Formula	Symmetry	Case	Functional	Remark	Result
pristine W(110)	-	reaction [S]* + Mo(C6H6)2 → [S]Mo(C6H6)* + C6H6 at a full inhibitor layer of butanethiol (bound by BuSH → C4H9* + S* + ½ H2; 2.7 per nm²), supercell area 1.48 nm², p_gas = 10 Pa	transition-state theory on rev-vdW-DF2//r2SCAN+rVV10	not checked against measurements; a structure isn't fully relaxed; an unconfirmed saddle; with estimated vibrations	log₁₀ of the net reaction rate per surface site (s⁻¹) at 150 °C, side reactions ignored -19.1; log₁₀ of the net reaction rate per surface site (s⁻¹) at 250 °C, side reactions ignored -15.6; log₁₀ of the net reaction rate per surface site (s⁻¹) at 350 °C, side reactions ignored -13.2
transition state of the gas-phase ligand exchange Ru(C2H5)Cp(CO)2 + BH3 → RuHCp(CO)2 + BH2CH2CH3	-	singlet-state reaction	ωB97X-D3(BJ)	-	magnitude of ν_imag 204 cm⁻¹; Hirshfeld group charge Q of the atoms originating from the first reactant 0.49 e
gas-phase dissociation SiMe2(OiPr)⁻ → SiMe(OiPr)⁻ + CH3	-	-	ωB97M-V//ωB97X-D3(BJ)	not checked against measurements	energy change on dissociation at 0 K 3.14 eV
oxidative attack of aqueous HO2⁻ on the Si–Ge bond of the Si(GeH3)F2–GeH3 cluster model of SiGe	-	1 M etchant, +3 explicit H2O, multi-step oxidation	r2SCAN-D4/SMD//B3LYP-D4	this method missed its lab check; the change with temperature is unreliable; another path, with a much lower barrier, may be taken instead; ωB97M-V's barriers for Ge and SiGe are far above those from measured etch rates	lg(k/s⁻¹) per bond from Eyring theory at 80 °C and c(etchant) = 1 mol/L 8.1
the gas-phase ligand exchange Nb(CH3)3Cl2 + AlH3 → NbH(CH3)2Cl2 + AlH2(CH3)	-	-	CCSD(T)//ωB97X-D3(BJ)	not checked against measurements; the saddle lies below the separated products; its basis overbinds saddles with such heavy atoms, so the barrier is probably too low	ΔH‡ (298 K, singlet path, vs. separated reactants) -57.0 kJ/mol
amorphous HfSiO4	-	reaction Hf-O + NH3 → Hf-NH2 + H-O of one molecule with one Hf-O bond, at one 1.97 Å bond picked for a low transition state and for a low product, with the attacked Hf bonded to 6 O, and the leaving O to 2 Hf at an angle of 107° to the bond	r2SCAN+rVV10	barely checked against measurements; a learned potential made the glass; other bonds change too; probably about 0.2 eV too low, to judge by coupled cluster on molecules; the search is unsure in glasses with a metal; includes the molecule's move from another atom, where it may react more easily; the attacked bond doesn't fully break	reaction barrier measured from the molecule's most stable state beside the bond 1.79 eV
one Ga atom on free-standing pristine hexagonal bilayer SiO2	-	-	HSE06+rVV10 on r2SCAN+rVV10 geometries	not checked against measurements	penetration barrier through the sheet from the landing site 0.81 eV
the reaction CH3C(O)CHCCHC* → CH2C(O)CHCCHC* + H* on Ru(0001)	-	-	r2SCAN+rVV10//rev-vdW-DF2	the same calculation in rev-vdW-DF2 missed its lab check	transition-state energy relative to the adsorbed reactant 0.40 eV
boron impurity at the CSL Σ9 (114)[1-10] symmetric tilt boundary in fcc rhodium	-	Γ = 1/1.23 atoms/nm²	DFT (PBEsol)	the same calculation in r2SCAN missed its lab check	E_seg at the most stable segregation site, relative to an interstitial site in bulk Rh (negative if bound) -0.65 eV
cubic silver	Fm-3m	vacancy-trapped fluorine, fluorine with 12 Ag in its first coordination shell	PBEsol on rescaled r2SCAN geometries	not checked against measurements	interstitial F–vacancy binding energy without zero-point correction (positive = attractive) 1.60 eV
gas-phase reaction W(NEt2)6 → W(NHEt)(NEt2)5 + C2H4	-	-	PBE0-D3(BJ)	not checked against measurements	reaction enthalpy at 298 K 55.4 kJ/mol; reaction entropy at 298 K and 1 bar 190 J/(mol K)
baddeleyite-type hafnium oxide	-	tellurium at the oxygen position, O site with Hf coordination number 4 and average bond distance 2.20 Å, supercell moment 1 μB for charge +5, 0 μB for charge +4, metastable atomic arrangement for charge +4	HSE06 hybrid DFT	it has rearranged away from the named sites; one charge is never the lowest (negative U); an unsure charge correction; such values missed their lab check	FWHM at 0 K of the luminescence from electron capture by a centre of charge +5 0.46 eV
GaEt3 adsorbed on hydroxylated wurtzite ZnO(0001), with 5.6 bridging OH per nm²	-	coverage 0.92 per nm², reacted: split into GaC4H10 (on O) and C2H5 (on Zn), 1 Ga-C bond opened	RPBE-D3//r2SCAN+rVV10	not checked against measurements; the slab has an unscreened polarization field; other products may be lower	reactive adsorption energy from the gas (negative if exothermic) -2.48 eV
oxidative attack of aqueous HO2⁻ on the Ge–Si bond of the Ge(SiH3)2(OH)–SiH3 cluster model of SiGe	-	1 M etchant, +3 explicit H2O, multi-step oxidation	ωB97M-V/C-PCM//B3LYP-D4	this method missed its lab check; ωB97M-V's barriers for Ge and SiGe are far above those from measured etch rates	ΔG‡(25 °C, largest rise from reactants or any earlier minimum) 40.7 kJ/mol; lg(k/s⁻¹) per bond from Eyring theory at 25 °C and c(etchant) = 1 mol/L 5.7
the gas-phase ligand exchange RhCl3 + Al(CH3)3 → Rh(CH3)Cl2 + Al(CH3)2Cl	-	-	ωB97X-D3(BJ)	-	Al–C bond length (reacting bond, second reactant) 1.96 Å; MBO(Al–C) for the reacting bond in the second reactant 1.05; Hirshfeld (stockholder) charge of aluminum in the second reactant 0.59 e
vitreous SiO2	-	one H2 molecule, transition state at a single cell's bottleneck: centre to nearest atom of the empty glass 2.6 Å, ring composition 9 Si and 9 O, shortest guest–glass separation H···O 2.39 Å	r2SCAN+rVV10	a learned potential made the glass; one of the path's saddles is unconfirmed, so the barrier may be too low	net charge of the molecule from Bader analysis 0.00 e; bond length of the molecule 0.743 Å; max. glass-atom displacement 0.10 Å; glass-network distortion energy ΔE_dist 0.01 eV